DFT results

| Compound | Symmetry | System | Functional | Remark | Result |
|---|---|---|---|---|---|
| Sn3Cu | No. 12 | at 2 GPa | LDA | - | mean density of states in a window of roughly ±0.2 eV centred on E_F 0.433 states/eV per atom |
| Co2Ir | No. 15 | -0.75% biaxial strain in the (001) plane | PBE | doubtful | mean density of states in a window of roughly ±0.2 eV centred on E_F 1.357 states/eV per atom |
| CrTi2N3 | No. 164 | +2.25% shear strain between [1-100] and [0001] | r²SCAN | - | mean density of states in a window of roughly ±0.2 eV centred on E_F 0.376 states/eV per atom; spin polarisation in the vicinity of the Fermi level 3.84 %; largest local magnetic moment (spin contribution) 2.671 μ_B; strain energy 2.840 meV per atom; shear stress τ 4.372 GPa |
| TaTi | No. 164 | - | PBE+D3(BJ)-ATM+SOC | - | mean density of states in a window of roughly ±0.2 eV centred on E_F 1.427 states/eV per atom; mean magnitude of the group velocity on the Fermi surface 2.834 10⁵ m/s |
| κ-Co3AlC | Pm-3m | - | PBEsol | doubtful | mean density of states in a window of roughly ±0.2 eV centred on E_F 0.507 states/eV per atom |
| Heusler Co2ZnGe | - | - | PBEsol | doubtful | mean density of states in a window of roughly ±0.2 eV centred on E_F 0.648 states/eV per atom; spin polarisation in the vicinity of the Fermi level 21.08 % |
| VTaS5 | No. 107 | at 4 GPa | PBEsol | - | mean density of states in a window of roughly ±0.2 eV centred on E_F 0.522 states/eV per atom |
| CSi7 | No. 38 | -1% uniaxial strain along [010] | PBEsol | - | mean density of states in a window of roughly ±0.2 eV centred on E_F 0.107 states/eV per atom; strain energy 0.958 meV per atom; applied uniaxial stress (σ > 0 for tension) -1.780 GPa |
| IrPtAgAl | P4mm | on the lattice of CoPtAgAl | SCAN | - | mean density of states in a window of roughly ±0.2 eV centred on E_F 0.490 states/eV per atom; mean magnitude of the group velocity on the Fermi surface 5.556 10⁵ m/s |
| Sn2NbS6 | No. 164 | at 6 GPa | rev-vdW-DF2 | - | mean density of states in a window of roughly ±0.2 eV centred on E_F 0.243 states/eV per atom |
| cubic europium titanium oxide | - | +0.5% biaxial strain in the (001) plane | PBEsol | doubtful | mean density of states in a window of roughly ±0.2 eV centred on E_F 0.754 states/eV per atom; spin polarisation in the vicinity of the Fermi level 74.00 % |
| TiYSi | No. 129 | - | PBE | - | mean density of states in a window of roughly ±0.2 eV centred on E_F 1.056 states/eV per atom |